Calculations on CuNiGa$_2$S$_4$ (copper nickel gallium sulfide) (space group Pc, monoclinic) with r2SCAN+rVV10 yield a largest atomic moment of 0.60 μB, a magnetisation of 0.00 T, a size of the spin polarisation at Fermi level of 0.00 % and a lead of parallel spins over the best other order of -6 meV per magnetic atom.

With r2SCAN, we obtain for intermetallic V$_2$PdAu$_2$ (space group Immm, orthorhombic) a largest atomic moment of 2.12 μB, a magnetisation of 0.00 T, a size of the spin polarisation at Fermi level of 0.00 % and a lead of parallel spins over the best other order of -172 meV per magnetic atom.

With r2SCAN, we obtain for RbFeSiO$_4$ (space group Cm, monoclinic) a largest atomic moment of 3.58 μB, a magnetisation of 0.00 T and a lead of parallel spins over the best other order of -189.1 meV per magnetic atom.

With r2SCAN, we obtain for CoMnO$_4$ (cobalt manganese oxide) (space group I4$_1$md, tetragonal) a largest atomic moment of 2.32 μB, a magnetisation of 0.22 T and a lead of parallel spins over the best other order of -10 meV per magnetic atom.